Computed values

MgAu2CoC (P4/mmm), keeping the MgRh2CoC lattice / PBEsol+DMFT / largest persistent d-electron local moment in the paramagnet: 0.470 Bohr magnetons / max. instantaneous d moment: 1.382 Bohr magnetons / quasiparticle mass enhancement 1/Z: 1.625
WMoTe4 (Cmm2) / r2SCAN+rVV10 (remark: doubtful) / hole effective mass (harmonic mean over directions): 1.458 m_0